{"compound": "Ag2WSe4", "system": "Nb(W) center in a sheet, 1-in-4 replacement", "method": "N12-SX", "electron work function [eV]": 5.6}
{"compound": "HfCoNiIn", "space_group": "#216", "system": "(110) surface, film 8.7 angstroms in thickness", "method": "HSE06", "remark": "doubtful", "electron work function [eV]": 4.4}
{"compound": "Fe4Co", "space_group": "#69", "system": "(010) surface, film 5.9 angstroms in thickness", "method": "HSE06", "electron work function [eV]": 4.9}
{"compound": "Fe3Pt", "space_group": "#194", "system": "(0001) surface, film 6.4 angstroms in thickness", "method": "r²SCAN", "electron work function [eV]": 4.9}
{"compound": "TiCoGe2", "space_group": "#129", "system": "(100) surface, film 7.4 angstroms in thickness", "method": "LDA", "electron work function [eV]": 4.6}
{"compound": "FeB2", "system": "(10-10)-cut slab, approximately 10 Å thick", "method": "PBEsol", "electron work function [eV]": 4.7}
{"compound": "Pd5Sn", "space_group": "Cmmm", "system": "(010) surface, 11.4 Å film", "method": "r2SCAN+SOC", "electron work function [eV]": 4.8}
{"compound": "IrPtSi", "space_group": "#216", "system": "(110) surface, film 9.9 angstroms in thickness", "method": "r2SCAN+D3(BJ)-ATM", "electron work function [eV]": 5.1}
{"compound": "LaZrCu", "space_group": "#63", "system": "(001) surface, film 9.9 angstroms in thickness", "method": "r²SCAN", "electron work function [eV]": 3.4}
{"compound": "Sc4IrBi2", "space_group": "#140", "system": "(101) surface, film 12.3 angstroms in thickness", "method": "HSE12", "electron work function [eV]": 3.6}
{"compound": "BaPdSn", "space_group": "#198", "system": "(001) surface, film 10.6 angstroms in thickness", "method": "r2SCAN+SOC", "electron work function [eV]": 3.2}
{"compound": "Sc6ZnTe2", "space_group": "P-62m", "system": "(10-10) surface, 6.7 Å film", "method": "HISS", "electron work function [eV]": 3.1}
{"compound": "CsKAgSb", "space_group": "#40", "system": "(110) surface, film 7.7 angstroms in thickness", "method": "PBEsol", "electron work function [eV]": 2.6}
{"compound": "Ta4NbMo5", "space_group": "#123", "system": "(110) surface, film 9.0 angstroms in thickness", "method": "TASK", "electron work function [eV]": 4.3}
{"compound": "Ti8In", "space_group": "I4/mmm", "system": "(001) surface, 5.9 Å film", "method": "r²SCAN", "electron work function [eV]": 3.8}
{"compound": "VNi3", "system": "(10-10)-cut slab, t ≈ 8 Å, outermost Ni atoms replaced with Cu", "method": "BEEF-vdW", "electron work function [eV]": 4.9}
{"compound": "Sr2Ag2Ga", "space_group": "#15", "system": "(100) surface, film 20.0 angstroms in thickness", "method": "r2SCAN+SOC", "electron work function [eV]": 2.3}
{"compound": "VPt3", "space_group": "#194", "system": "(0001) surface, film 8.9 angstroms in thickness", "method": "HSE06", "remark": "doubtful", "electron work function [eV]": 5.1}
{"compound": "Ta2RuNiSi2", "space_group": "#160", "system": "(11-20) surface, film 6.1 angstroms in thickness", "method": "r2SCAN+rVV10", "electron work function [eV]": 4.5}
{"compound": "NbWS3Se", "system": "Sb(Se) center in a sheet, 1-in-6 replacement", "method": "PBEsol", "remark": "doubtful", "electron work function [eV]": 5.8}
{"compound": "Ti4Ir3", "space_group": "#176", "system": "(10-10) surface, film 12.9 angstroms in thickness", "method": "optB88-vdW", "electron work function [eV]": 3.3}
{"compound": "UCuGa", "space_group": "P63/mmc", "system": "(11-20) surface, 9.1 Å film", "method": "PBEsol", "electron work function [eV]": 3.9}
{"compound": "Sr2Cu", "space_group": "#140", "system": "(101) surface, film 12.9 angstroms in thickness", "method": "rev-vdW-DF2", "electron work function [eV]": 2.6}
{"compound": "ScZrS", "space_group": "#129", "system": "(100) surface, film 5.4 angstroms in thickness", "method": "r2SCAN+SOC", "electron work function [eV]": 3.3}